Simulation summary

The reaction [C2H5O]* + MoO2Cl2 → Cl* + [C2H5O]MoO2Cl at a full inhibitor layer of ethanol (bound by EtOH → C2H5O* + H*; 5.1 per nm²) on bare C54-TiSi₂(001) slab (simulation cell cross-section 1.57 nm²) was studied in r²SCAN+rVV10 (remark: not checked against measurements; from a constrained structure, not a true saddle; the slab has a lower form; the top may be a constrained point on the way into the layer), where its ETS − E(separated reactants) equals -0.33 eV and its barrier height measured from the adsorbed state equals 0.23 eV.